Simulation summary

- BaPb3Se4 (Cmmm, No. 65): DFT (LDA) (remark: doubtful) hole mass (harmonic mean over directions) 0.136 m_e
- PbGe2Si5 (Pmm2): MVS hole mass (harmonic mean over directions) 0.172 m_e
- Mg2P4PbSi (I-4, No. 82): rVV10 hole mass (harmonic mean over directions) 0.299 m_e
- Hg2Mg4S3Se3 (P3m1): DFT (r2SCAN) hole mass (harmonic mean over directions) 0.413 m_e